DFT results

- FeCo6 in C2/m: DFT-r2SCAN Co–Co nearest-neighbor distance 2.42 Å, shortest Fe–Co distance 2.42 Å
- C7H13EuN2O12 in P-1: r²SCAN+rVV10 valence band edge splitting ΔE_v between spin channels 0.09 eV, opposite-spin conduction band edge above the CBM 2.39 eV
- AgHg2GaTe4 in I-42m: r²SCAN+rVV10 shifted to the HSE06 gap n_o(589 nm) 3.97, index of refraction along c at a wavelength of 589 nm 3.94
- Sc3Ni2 in R-3: DFT-r2SCAN unscreened Drude plasma frequency ħω_p 1.75 eV, smallest principal value of unscreened ħω_p 1.63 eV, lowest plasmon energy ħω_pl 13.46 eV, plasmonic figure of merit −ε′/ε″ at 633 nm 0.13, solar-weighted absorptance of an optically thick sample 41 %, visible light transmission (VLT) through a 10 nm film 26 %
- LiBa2AgO4 in P4/mmm: DFT-r2SCAN number of electrons in occupied 4d states per Ag atom 9.1, centroid of the occupied Ag 4d PDOS (E_VBM = 0) -4.71 eV, number of electrons in occupied 5p states per Ba atom 5.9, centroid of the occupied Ba 5p PDOS (E_VBM = 0) -10.57 eV, number of electrons in occupied 2p states per O atom 5.2, centroid of the occupied O 2p PDOS (E_VBM = 0) -1.51 eV
- Sc2C in Pnnm: DFT-r2SCAN average Bader volume of Sc 15.1 Å3, average Bader volume of C 20.8 Å3
- CaAg4In6 in I-42m: DFT-r2SCAN average Bader volume of Ca 16.3 Å3, average Bader volume of Ag 21.8 Å3, average Bader volume of In 27.0 Å3
- KPdPuSe3 in Cmcm: r²SCAN+rVV10 magnitude of m_s(Pd) with SOC 0.27 Bohr magnetons, magnitude of m_s(Pu) with SOC 4.09 Bohr magnetons
- Zr4BN in Imma: DFT-r2SCAN Zr 4d partial density of states at the Fermi level per eV per Zr atom 0.42, B 2p partial density of states at the Fermi level per eV per B atom 0.12, N 2p partial density of states at the Fermi level per eV per N atom 0.046
- GaGeBr5 in Cc: r²SCAN+rVV10 electron effective mass m* 0.93 mₑ
- Pt2AgB2 in I4/mmm: DFT-r2SCAN λ_dip (reflectance) 740 nm, reflectance at the dip minimum 41 %
- La8P3Se5 in R-3m: r²SCAN+rVV10 R at λ = 450 nm 25 %, R at λ = 550 nm 17 %, R at λ = 633 nm 8 %, R at λ = 650 nm 7 %